1. antipolar Pbca phase of Hf$_{0.5}$Zr$_{0.5}$O$_{2}$ with Sr substituted on 3.12% of the cation sites and 1.56% of the O sites vacant for charge compensation, ε$_{xx}$ = ε$_{yy}$ = +3% referred to the polar phase's (001) plane, this phase's own lowest-energy orientation, one SQS realization, Zr$_{16}$Hf$_{15}$SrO$_{63}$: DFT-PBEsol (remark: not checked against measurements) total energy difference with respect to the Pca2_1 ferroelectric film -32.5 meV per formula unit
2. N$_{2}$H$_{4}$(ads) → NH$_{2}$NH(ads) + H(ads) on Ru(0001) at a CH$_{2}$CHCH$_{2}$ precoverage of 2.9 nm⁻², lateral cell area: 1.02 nm²: harmonic transition-state theory on RPBE//rev-vdW-DF2 (remark: any barrier to entering the layer is left out) log10 of the reactive sticking probability at 300 °C, assuming no blocking by the layer -9.4
3. reaction Ti(C6H6)2(g) + 4 SiH3Cl(g) → TiSi2(s) + C6H6(g) + 2 SiCl2(g) + 3 C2H2(g) + 6 H2(g): rev-vdW-DF2 (remark: this method missed its lab check, putting depositions too far uphill) reaction energy (electronic) 7.81 eV, thermodynamic driving force as ΔG of reaction at 200 °C, each gas at 1 bar 2.72 eV, thermodynamic driving force as ΔG of reaction at 300 °C, each gas at 1 bar 1.77 eV, thermodynamic driving force as ΔG of reaction at 400 °C, each gas at 1 bar 0.81 eV
4. CH$_{3}$C(C)NCCH$_{2}$ adsorbed on η2-CuAl(001) terminated by Al and Cu (axes b < c < a): optB88-vdW//rev-vdW-DF2 (remark: the same calculation in rev-vdW-DF2 missed its lab check) formation energy referenced to gas-phase CH$_{4}$, NH$_{3}$ and H$_{2}$ 5.62 eV